Calculated properties

Within r2SCAN meta-GGA, Ba2Sr2AsSbBr2 (space group P2/m) is found to have a mean distance from Sr to its 6 nearest neighbours of 3.389 Å and a mean distance from Ba to its 6 nearest neighbours of 3.377 Å.

Ba1 Hf3 S8 Sr1 (space group Cm) was studied in r2SCAN meta-GGA, where its mean distance from Sr to its 6 nearest neighbours equals 3.007 Å and its mean distance from Ba to its 6 nearest neighbours equals 3.085 Å.

As1 Ba1 Br2 Sb1 Sr3 (space group Pm) was studied in r2SCAN meta-GGA, where its mean distance from Sr to its 6 nearest neighbours equals 3.312 Å and its mean distance from Ba to its 6 nearest neighbours equals 3.406 Å.

Sr4AsSbBr2 (space group P2/m) was studied in r2SCAN meta-GGA, where its mean distance from Sr to its 6 nearest neighbours equals 3.283 Å.